Computed values

With HSE06 on r2SCAN geometries, we obtain for an In atom (bonded to 4 O; 3.09 Å from the defect) at interstitial H (charge +1; as a hydroxyl; nearest metals Ga at 2.5 Å, In at 2.7 Å, In at 2.8 Å, Ga at 3.1 Å and In at 3.1 Å) in amorphous InGaZnO₄ (a-InGaZnO₄) (remark: such values missed their lab check, which had only other elements; a learned potential made the glass) a quadrupole coupling constant C_Q of ¹¹⁵In of -159 MHz.